First-principles data

ordered Ta0.5Nb0.5Fe2In (#166), -1.2% biaxial strain in the (0001) plane; GGA-PBE; strain energy: 5.235 meV/atom; mean in-plane stress (negative in compression): -4.644 GPa
lisitsynite (KBSi2O6), -1.5% uniaxial strain along [001]; GGA-PBEsol; strain energy: 1.187 meV/atom; applied uniaxial stress (σ > 0 for tension): -2.024 GPa